Computed values

Task: estimate the ωB97M-V//ωB97X-D3(BJ) result for the reaction ZrOCl(g) → ZrO(g) + Cl(g) (remark: not checked against measurements; a ground state's spin is unsure; spin-contaminated).
Answer: bond dissociation energy at 0 K 4.82 eV

Q: What does PBE0-D3(BJ)//ωB97X-D3(BJ) give for the gas-phase dissociation TaF(OH) → TaF + OH (remark: not checked against measurements; a ground state's spin is unsure)?
A: The bond dissociation energy at 0 K is 5.59 eV.

Task: estimate the ωB97M-V//ωB97X-D3(BJ) result for the reaction PH₂(SH)(g) → PH(SH)(g) + H(g) (remark: not checked against measurements).
Answer: bond dissociation energy at 0 K 3.20 eV

Task: estimate the B2GP-PLYP-D3(BJ)//ωB97X-D3(BJ) result for the gas-phase dissociation Y(NH2) → Y + NH2 (remark: not checked against measurements; an atom's spin-orbit lowering may be too small).
Answer: bond dissociation energy at 0 K 4.32 eV

Task: estimate the ωB97M-V//ωB97X-D3(BJ) result for the gas-phase dissociation LaCl2(NMe2) → LaCl2 + NMe2 (remark: not checked against measurements).
Answer: bond dissociation energy at 0 K 3.78 eV

Q: What does r²SCAN-D4//ωB97X-D3(BJ) give for the gas-phase dissociation Sn(OtBu)3 → Sn(OtBu)2 + OtBu (remark: not checked against measurements)?
A: The bond dissociation energy at 0 K is 1.51 eV.

Q: What does B2GP-PLYP-D3(BJ)//ωB97X-D3(BJ) give for the gas-phase dissociation isoprene → CH3C(CH2)CHCH + H (parent molecule: 2-methyl-1,3-butadiene) (remark: not checked against measurements)?
A: The bond dissociation energy at 0 K is 4.68 eV.

Task: estimate the r²SCAN-D4//ωB97X-D3(BJ) result for the gas-phase dissociation SnH3(OSiMe3) → SnH2(OSiMe3) + H (remark: not checked against measurements).
Answer: bond dissociation energy at 0 K 3.01 eV

Q: What does r²SCAN-D4//ωB97X-D3(BJ) give for the reaction MoH₂Cl₄(g) → MoHCl₄(g) + H(g) (remark: not checked against measurements; the neutral has a lower form)?
A: The bond dissociation energy at 0 K is 1.53 eV.

Q: What does r²SCAN-D4//ωB97X-D3(BJ) give for the gas-phase dissociation c-C4H6F2 → C4H5F2 (SMILES FC1(F)[CH]CC1) + H (parent molecule: 1,1-difluorocyclobutane) (remark: not checked against measurements)?
A: The bond dissociation energy at 0 K is 4.05 eV.

Q: What does ωB97M-V//ωB97X-D3(BJ) give for the gas-phase dissociation GeMe2(NH2) → GeMe(NH2) + CH3 (remark: not checked against measurements)?
A: The bond dissociation energy at 0 K is 1.44 eV.

Task: estimate the PBE0-D3(BJ)//ωB97X-D3(BJ) result for the gas-phase dissociation GeH3(iPr) → GeH3 + iPr (remark: not checked against measurements).
Answer: bond dissociation energy at 0 K 2.89 eV

Q: What does ωB97M-V//ωB97X-D3(BJ) give for the dissociation of gaseous Pt(CO)₂(NH₃) into Pt(CO)(NH₃) and CO (remark: not checked against measurements)?
A: The bond dissociation energy at 0 K is 0.58 eV.

Task: estimate the ωB97M-V//ωB97X-D3(BJ) result for the reaction AlH₂(SiH₃)(g) → AlH(SiH₃)(g) + H(g) (remark: not checked against measurements).
Answer: bond dissociation energy at 0 K 3.54 eV

Q: What does B2GP-PLYP-D3(BJ)//ωB97X-D3(BJ) give for the reaction SeBr₃(g) → SeBr₂(g) + Br(g) (remark: not checked against measurements)?
A: The bond dissociation energy at 0 K is 0.71 eV.

Task: estimate the CCSD(T)//ωB97X-D3(BJ) result for the gas-phase dissociation SiF3(SMe) → SiF2(SMe) + F (remark: not checked against measurements).
Answer: bond dissociation energy at 0 K 6.93 eV

Task: estimate the r²SCAN-D4//ωB97X-D3(BJ) result for the gas-phase dissociation Nb(NtBu)Cl → NbCl + NtBu (remark: not checked against measurements).
Answer: bond dissociation energy at 0 K 5.30 eV

Q: What does PBE0-D3(BJ)//ωB97X-D3(BJ) give for the gas-phase dissociation Ge(NHMe)4 → Ge(NHMe)3 + NHMe (remark: not checked against measurements)?
A: The bond dissociation energy at 0 K is 3.23 eV.

Q: What does ωB97M-V//ωB97X-D3(BJ) give for the loss of one Ru atom from Ru(PH₃) to give PH₃ in the gas phase (remark: not checked against measurements; a species has a lower, rearranged form; an atom's spin-orbit lowering may be too small)?
A: The bond dissociation energy at 0 K is 1.26 eV.

Task: estimate the PBE0-D3(BJ)//ωB97X-D3(BJ) result for the gas-phase dimer dissociation [TaCl₅]2 → 2 TaCl₅ (remark: not checked against measurements).
Answer: bond dissociation energy at 0 K 0.71 eV

Q: What does PBE0-D3(BJ)//ωB97X-D3(BJ) give for the gas-phase dissociation AlMe(NH2)2 → Al(NH2)2 + CH3 (remark: not checked against measurements)?
A: The bond dissociation energy at 0 K is 3.49 eV.

Q: What does r²SCAN-D4//ωB97X-D3(BJ) give for the gas-phase dissociation MgCl(OEt) → MgCl + OEt (remark: not checked against measurements; a structure keeps a stray imaginary mode)?
A: The bond dissociation energy at 0 K is 3.74 eV.

Task: estimate the CCSD(T)//ωB97X-D3(BJ) result for the reaction MoI₃(g) → MoI₂(g) + I(g) (remark: not checked against measurements).
Answer: bond dissociation energy at 0 K 2.56 eV

Q: What does ωB97M-V//ωB97X-D3(BJ) give for the gas-phase dissociation SnEt2Cl → SnEtCl + C2H5 (remark: not checked against measurements)?
A: The bond dissociation energy at 0 K is 1.25 eV.